| compound | space group | case | theory | remark | result |
|---|---|---|---|---|---|
| interface-adjacent O vacancy for o-HfO2(100) on a-SiO2 | - | 1.8 Å into the orthorhombic HfO2 from interface 1, at a site bonded to 3 Hf | r2SCAN meta-GGA | one site in one model; shallow levels aren't counted; the defect moves or rebonds away from this site | most stable charge state for E_F at the valence band maximum of orthorhombic HfO2 2 e; lowest-formation-energy charge state at the CBM of orthorhombic HfO2 -2 e |
| an O vacancy with added N near the interface of amorphous Al2O3 on β-Ga2O3(-201) | - | 0.7 Å into the amorphous Al2O3 from interface 2 | r2SCAN meta-GGA | one site in one model; a metastable level in HSE06; includes a wider rearrangement of the stack; an unsure charge correction; the same calculation in HSE06 missed its lab check | (+5/+4) charge-state transition level above the valence-band edge of β-Ga2O3 1.04 eV |
| Cd-doped wurtzite ZnO with Cd on 8.33% of cation sites | - | (0001) film at -2% biaxial strain, one quasi-random Zn44Cd4O48 cell, single domain | DFT (PBEsol) | not checked against measurements; the gap is narrow, which makes responses unsure | elastic stiffness constant C11 196 GPa; elastic stiffness constant C12 128 GPa; elastic stiffness constant C13 118 GPa; elastic stiffness constant C33 243 GPa; elastic stiffness constant C44 30 GPa |
| amorphous Ga-Zn oxide (Ga:Zn = 2:1) | - | Zn atom (bonded to 4 O; 3.21 Å from the defect) at an O vacancy holding two H (charge +2; as one H on metal and a hydroxyl; the missing O was bonded to 2 Ga and 1 Zn; nearest metals Ga at 1.8 Å, Ga at 1.9 Å, Zn at 3.2 Å, Ga at 3.4 Å and Ga at 3.5 Å) | HSE06 on r2SCAN geometries | such values missed their lab check; a learned potential made the glass; the sign means little, as η is near 1 | ⁶⁷Zn quadrupole coupling constant (C_Q) 12.0 MHz |
| HZO | Pc, monoclinic | pair made of Al replacing Zr and La replacing Hf, polar orthorhombic phase, Hf and Zr in alternate (001) planes, charge -2 | r2SCAN meta-GGA | - | net Bader charge of one oxygen atom located 1.1 Å from the centre of the defect -1.44 e; net Bader charge of one oxygen atom located 1.7 Å from the centre of the defect -1.43 e; net Bader charge of one oxygen atom located 2.6 Å from the centre of the defect -1.31 e; net Bader charge of one oxygen atom located 2.7 Å from the centre of the defect -1.33 e; net Bader charge of one oxygen atom located 3.0 Å from the centre of the defect -1.30 e; q_Bader(O) for one atom 3.1 Å from the defect center (lower of 2 distinct values at this distance) -1.43 e |
| amorphous oxide with a metal composition of In:Ga:Zn = 2:1:1 | - | O atom (neighbours Ga at 1.83 Å (which has 4 O), Zn at 1.93 Å (5 O), In at 2.25 Å (6 O)), defect-free, quenched sample 8 | r2SCAN meta-GGA | not checked against measurements; a learned potential made the glass | O 1s binding energy shift in the initial-state approximation, relative to the O mean in the pristine film -0.34 eV |
| hexagonal lanthanum oxide | P-3m1, trigonal | C replacing O, net spin 0 μB at charge +4 and 1 μB at charge +3, in a metastable form at charge +3 | HISS + one-dimensional multiphonon theory with HSE06 coupling | it has rearranged away from the named sites; one charge is never the lowest (negative U); from an extrapolated curve; depends on where the coupling is taken; such values missed their lab check badly, and real capture can be far faster | σ_n(T = 300 K) for direct multiphonon capture of an electron at a defect of charge +4 1e-14 cm² |
| MgSiO3 with an amorphous structure | - | one Kr atom, at one cell's bottleneck, in a ring of 2 Mg, 3 Si and 5 O atoms, centred 1.69 Å from the nearest atom of the undisturbed glass, closest contact Kr to O 2.57 Å, at the transition state | r2SCAN+rVV10 | a learned potential made the glass; bonds of the glass change; counted from a lower form of the glass | highest harmonic frequency of the guest (host atoms fixed) 230 cm-1; ω_harm of the guest (2nd highest mode, fixed host) 180 cm-1 |
| 4H-silicon carbide | P63mc, hexagonal | pair made of Al replacing Si and Al replacing Si, on the hexagonal site of Si and the hexagonal site of Si, net spin 1 μB at charge -1 and 0 μB at charge -2 | r2SCAN meta-GGA | the pair isn't bound at some charges; such barriers missed their lab check, and real ones can be far lower | ΔE_b for electron capture, q = -1 (classical, from potential energy curves along the configuration coordinate) 2.11 eV; Marcus-theory energy barrier to hole capture, initial charge -2 0.20 eV |
| amorphous ternary oxide containing indium and gallium in a mole ratio of 1 to 5 | - | Ga atom (neighbours O at 1.84, 1.89, 1.91 and 2.02 Å; nearest metal Ga at 3.15 Å; 5.85 Å from the defect) at an O vacancy holding one H (charge 0; as H on metal; the missing O was bonded to 1 In and 2 Ga; nearest metals Ga at 1.9 Å, In at 2.2 Å, Ga at 2.3 Å, Ga at 3.1 Å and Ga at 3.5 Å) | HSE06 on r2SCAN geometries | not checked against measurements; a learned potential made the glass; this method's Ga and In couplings were 30 to 70% too small in two measured radicals; the isotropic part lacks core polarization; this form is never the stable one in HSE06 | isotropic ⁶⁹Ga hyperfine interaction A_iso 93.0 MHz; principal value of A(⁶⁹Ga) with the smallest magnitude 89.0 MHz; intermediate-magnitude ⁶⁹Ga A-tensor principal component 90.0 MHz; principal value of A(⁶⁹Ga) with the largest magnitude 101 MHz |
| the reaction Ni(CH2CHCH2)(Cp)* → Ni(CH2CHCH2)* + (Cp)* on Ni-terminated δ-Ni2Si(100) (axes b < a < c) precovered with 5.7 CH3 per nm² | - | 1.05 nm² cell | rev-vdW-DF2 | this method missed its lab check on clean surfaces' barriers; the layer rearranges into a higher form than its reference, and a lower one may exist; any barrier to entering the layer is left out; no saddle, and the path may rise further | maximum energy along the proposed reaction path, relative to the gas-phase reactant 0.09 eV |
| fragmentation of surface-bound Al(CH3CH(CH2)CH3)(Cp) into the adsorbates Al(Cp) and CH3CH(CH2)CH3 on IrAl(110) terminated by aluminum and iridium | - | - | harmonic transition-state theory on optB88-vdW//rev-vdW-DF2 | the same calculation in rev-vdW-DF2 missed its lab check on barriers; the barrier may be far too high, as the top wasn't joined to the reactant; no saddle, as the path falls straight to the products | log10(k_rev/s⁻¹) at 300 °C, per site at unit coverages 4.1 |
| shorted capacitor of polar (Pca21) Hf0.5Zr0.5O2 (001) on Ti-ended TiN(111) and under Nb-ended NbN(111) | - | 8 cation planes thick, ordered alloy, rock-salt TiN and rock-salt NbN strained to fit the film, abrupt single-domain model, polarization counted from cubic fluorite, polarized away from the top interface | TASK on r2SCAN+rVV10 geometries | not checked against measurements; an electrode reconstructed; the film became distorted at an interface | out-of-plane electric field E_z inside the film (negative if antiparallel to P) -4.1 MV/cm |
| the gas-phase protolysis MoO2(acac)2 + N2H4 → MoO2(NH2NH)(acac) + Hacac | - | Hacac: acetylacetone (enol), acac: acetylacetonate | transition-state theory with Eckart tunneling on PBE0-D3(BJ)//ωB97X-D3(BJ) | the same calculation in ωB97M-V missed its lab check on rates | log₁₀[k_∞(100 °C)/(cm³ molec⁻¹ s⁻¹)] -16.5; log₁₀[k_∞(200 °C)/(cm³ molec⁻¹ s⁻¹)] -16.1; log₁₀[k_∞(300 °C)/(cm³ molec⁻¹ s⁻¹)] -15.9; log₁₀[k_∞(400 °C)/(cm³ molec⁻¹ s⁻¹)] -15.6 |
| AlCl on the (100) surface of rhodium | - | - | detailed balance with unit sticking on rev-vdW-DF2 | this method missed its lab check on binding energies | log₁₀ of the desorption rate coefficient in s⁻¹ at 200 °C -23.6; log₁₀ of the desorption rate coefficient in s⁻¹ at 300 °C -16.8; log₁₀ of the desorption rate coefficient in s⁻¹ at 400 °C -12.0 |
| amorphous ternary oxide containing gallium and zinc in a mole ratio of 1 to 2 | - | Zn atom (bonded to 5 O; 3.04 Å from the defect) at an O vacancy (charge +2; the missing O was bonded to 2 Ga and 1 Zn; nearest metals Zn at 2.8 Å, Ga at 2.9 Å, Ga at 3.0 Å, Zn at 3.0 Å and Ga at 3.3 Å) | r2SCAN meta-GGA | not checked against measurements; a learned potential made the glass; includes a lasting rearrangement of the glass; without the cell's charged background, about 0.2 eV higher per unit of positive charge; with the core hole its sign may differ | Zn 1s binding energy shift in the initial-state approximation, relative to the Zn mean in the pristine film -0.03 eV; initial-state ΔBE(Zn 1s) vs. the same atom without the defect 0.44 eV |
| reaction AlCpCl* → Al(Cp)* + Cl* on Al/Ru-terminated RuAl(110) | - | - | optB88-vdW//rev-vdW-DF2 | this method puts whole depositions too far uphill; an adsorbate's ring lies on the surface, and has nearly left its metal | energy change of the surface reaction, each species adsorbed on its own 0.44 eV |
| the reaction Al(CH3)2Cl* → Al(CH3)Cl* + CH3* on Al/Sc-terminated Al3Sc(111) precovered with 5.2 I per nm² | - | 1.16 nm² cell | rev-vdW-DF2 | this method missed its lab check on clean surfaces' barriers; the layer rearranges into a higher form than its reference, and a lower one may exist | forward barrier E_a,fwd, referenced to the adsorbed reactant 0.76 eV; ΔE_TS relative to the clean surface (gas-phase reference for both) 0.86 eV |
| an intermediate of the gas-phase reaction Mo(N(CH3)2)4 + cyclo[NHSiH2NHSiH2] → Mo(NHSiH2NHSiH2N(CH3)2)(N(CH3)2)3 | - | singlet, with both the old and the new bonds; second reactant: a molecular model of a silazane ring of two Si; surface modeled: silicon nitride | ωB97X-D3(BJ) | - | d(Mo–N) for the bond broken by the reaction 2.22 Å; Mayer bond index of the Mo-N bond that the reaction cleaves 0.44; d(Si–N) for the bond broken by the reaction 2.00 Å; Mayer bond index of the Si-N bond that the reaction cleaves 0.63; Mo–N separation for the bond created by the reaction 2.23 Å; Mo-N Mayer bond order (bond formed by the reaction) 0.46 |
| Ni(CH3N(CH2)CH2CH2N(CH3)CH3)* → Ni* + CH3N(CH2)CH2CH2N(CH3)CH3* on the Al-terminated NiAl(100) surface | - | - | harmonic transition-state theory on rev-vdW-DF2 | this method missed its lab check on barriers; the barrier may be far too high, as the top wasn't joined to the reactant; no saddle, as the path falls straight to the products | lg(k_fwd/s⁻¹) at 200 °C 5.8; lg(k_fwd/s⁻¹) at 300 °C 7.1; lg(k_fwd/s⁻¹) at 400 °C 8.0; log10(k_rev/s⁻¹) at 300 °C, per site at unit coverages 9.9 |
| ferroelectric orthorhombic hafnium oxide | - | pair made of Zr replacing Hf and Zr replacing Hf, charge -1, spin 1/2, about C1 symmetry, nucleus: Zr with 7 O at 2.08 to 2.40 Å, part of the defect, 3.23 Å from the atom with the most spin | HSE06 hybrid DFT | the electron may be partly the host's own | atomic spin population (Voronoi partitioning) 0.288 electrons; integrated s spin density inside the atomic PAW sphere 0.021 electrons; N_d↑ − N_d↓ in the atom's PAW sphere 0.212 electrons; f-electron spin density integrated over the atomic PAW sphere 0.001 electrons |
| rhombohedral lanthanum aluminate | - | Sb replacing Al, net spin 1 μB at charge +1 and 0 μB at charge 0 | r2SCAN meta-GGA | one charge is never the lowest (negative U); from an extrapolated curve; such barriers missed their lab check, and real ones can be far lower | electron capture barrier from Marcus theory (initial charge state +1) 0.02 eV; Marcus-theory energy barrier to hole capture, initial charge 0 0.36 eV |
| inverse spinel zinc orthostannate | P4122, tetragonal | Gd replacing Sn | r2SCAN with HSE06 band edges + a polaron self-interaction correction | may be too deep; a charge may not be stable; the host's gap may be too narrow; the carriers probably lie mostly on the host's atoms; this method missed its lab check; 4f levels left out | (0/-) charge transition level above the VBM 0.95 eV; (0/-) charge transition level below the CBM 2.32 eV |
| tetragonal SrTiO3(001) with SrO termination, initially bare, after uptake of 9.9 HCl/nm² | - | 1.21 nm² cell | r2SCAN+rVV10 | a rebuilt layer, which a real surface needn't reach | ⟨q_Bader⟩, added H, CN_O = 1 0.58 e; average H–O bond length of added H bonded to 1 O 0.970 Å |